Simulation summary

When an In atom (neighbours O at 2.09, 2.10, 2.15, 2.18 and 2.22 Å; nearest metal Zn at 3.21 Å; 3.49 Å from the defect) at an O vacancy with one H 4.1 Å away (charge 0; as H on metal; the missing O was bonded to 2 In and 1 Zn; the metals nearest to the vacant site are In at 1.8 Å, In at 1.9 Å, Zn at 2.2 Å, Zn at 2.5 Å and In at 3.5 Å) in InGaZnO4 in a low-density amorphous state at 5.24 g/cm³ is calculated with r2SCAN (remark: not checked against measurements; a learned potential made the glass; this method's Ga and In couplings were 30 to 70% too small in two measured radicals; the isotropic part lacks core polarization; this form is never the stable one in HSE06), the isotropic ¹¹⁵In HFCC is 63.1 MHz, the ¹¹⁵In HFCC (smallest-magnitude principal component) is 62.1 MHz, the ¹¹⁵In hyperfine interaction along the principal axis of second-strongest coupling is 62.8 MHz and the ¹¹⁵In A-tensor principal value (largest by absolute value) is 64.4 MHz.

We ran r2SCAN+rVV10 on a gain peak (mostly the O-H stretch of hydrogen-bonded OH bonded to Hf) in the infrared difference spectrum (after less before, reacting groups only, field normal to the surface, 20 cm-1 line width) of the step O-HfBr3* + H2O → O-HfBr2(OH)* + HBr (earlier: HfBr4 binds at O-H and loses Br as HBr) on α-cristobalite SiO2(101) slab bearing 4.9 single silanols (≡Si-OH) per square nanometer of surface (supercell cross-section 1.6 nm²) (remark: such values missed their lab check in r2SCAN+rVV10; the product may have lower forms) and found that its harmonic wavenumber is 3642 cm⁻¹.

We ran RPBE//rev-vdW-DF2 on the reaction Al(Me-amd)I2* → AlI2* + Me-amd* on Al/Cu-terminated θ-CuAl2(101) (Me-amd: N,N'-dimethylacetamidinate) and found that its activation energy (E_a) relative to the adsorbed reactant state is 0.34 eV and its E_TS relative to the gas-phase reactant is 0.26 eV.

We ran RPBE-D3//r2SCAN+rVV10 on C2H4 adsorbed on the fluorinated m-ZrO2(-111) surface with a surface F density of 18.0 nm⁻² (molecularly adsorbed at 0.75 per nm²) (remark: not checked against measurements; the surface is metastable, as it has a lower form) and found that its E_ad (negative values indicate attraction to the surface) is -0.31 eV.